We ran RPBE on Cl at the Σ13 (31-40)[0001] symmetric tilt grain boundary in hcp Ru (one solute atom per 0.83 nm²) (remark: the same calculation in r2SCAN missed its lab check) and found that its lowest segregation energy, referenced to a substitutional site in bulk Ru (negative values favour segregation) is -1.82 eV.